HCO adsorbed on a silicon-terminated Mo3Si(110) slab precovered with 11.1 carbon atoms per nm², 1.35 nm² surface supercell by rev-vdW-DF2 (remark: the surface itself rearranges; the layer rearranges into a lower form than its reference; the layer has a lower arrangement that the search missed; may include a further rebuilding of the surface) -> nearest surface Si distance from adsorbate C 2.00 Å, nearest surface Mo distance from adsorbate C 2.24 Å, nearest surface Si distance from adsorbate O 1.70 Å, d_C–H of the adsorbed species 1.10 Å, d_C–O of the adsorbed species 1.44 Å
CH3 on tetragonal MoSi2(112), Si-terminated, precovered with C6H6 (1.8 nm⁻²), 1.65 nm² surface supercell by rev-vdW-DF2 (remark: an adsorbed state may be short-lived) -> nearest surface Si distance from adsorbate C 1.91 Å, d_C–H of the adsorbed species 1.10 Å
AlEt3 adsorbed on bare β-Si3N4(0001), adsorbed as the whole molecule, 0.67 per square nanometre by r²SCAN+rVV10 (remark: the surface is metastable, as it has a lower form; at best metastable, as a reacted form is lower in r2SCAN+rVV10) -> minimum C-Si distance between adsorbate C and surface Si 1.90 Å, minimum Al-N distance between adsorbate Al and surface N 1.86 Å, largest Δd(Al-C) on adsorption 0.324 Å, largest Δd(C-H) on adsorption 0.069 Å, largest change in C-C bond length on adsorption -0.022 Å
cyclo[C(CH3)N(CH3)SiH2N(CH3)] adsorbate on Ni/Si-terminated NiSi(010), Miller indices for b < a < c by rev-vdW-DF2 -> nearest surface Si distance from adsorbate C 2.00 Å, nearest surface Ni distance from adsorbate N 2.06 Å, shortest Si(adsorbate)–Si(surface) bond length 2.40 Å, nearest surface Ni distance from adsorbate Si 2.48 Å, nearest surface Ni distance from adsorbate H 1.70 Å, nearest surface Si distance from adsorbate N 1.83 Å
CH2 adsorbed on Si-terminated CoSi2(111) precovered with 2.7 Co per nm², 1.12 nm² cell by rev-vdW-DF2 -> nearest surface Si distance from adsorbate C 1.84 Å, nearest surface Co distance from adsorbate C 2.09 Å, d_C–H of the adsorbed species 1.10 Å
CH3 on the Co/Si-terminated (100) surface of CoSi at an initial N coverage of 6.8 atoms nm⁻², 1.17 nm² surface supercell by rev-vdW-DF2 (remark: the surface itself rearranges; the layer rearranges into a higher form than its reference, and a lower one may exist; the layer has a lower arrangement that the search missed; may include a further rebuilding of the surface) -> nearest surface Si distance from adsorbate C 1.86 Å, d_C–H of the adsorbed species 1.10 Å
CH3C(CH3)CH3 on Si-terminated tetragonal WSi2(112) with 7.2 preadsorbed N atoms per nm², 1.24 nm² surface supercell by rev-vdW-DF2 (remark: the surface itself rearranges) -> nearest surface Si distance from adsorbate C 1.91 Å, longest intra-adsorbate C-C bond length 1.54 Å